First-principles data

| compound | space group | theory | remark | ΔH_mix relative to In₂Ga₃AlAs₆ (Cm) and In₂Ga₃AlSb₆ (Cm) [meV/atom] |
|---|---|---|---|---|
| In₂Ga₃AlSb₄As₂ | Cm | vdW-DF | doubtful: it includes the strain energy of another functional's geometry | 27.51 |
| In₂Ga₃AlSbAs₅ | Cm | r2SCAN+D4 | doubtful: it includes the strain energy of another functional's geometry | 31.63 |
| In₂Ga₃AlSb₅As | Cm | vdW-DF | doubtful: it includes the strain energy of another functional's geometry | 13.06 |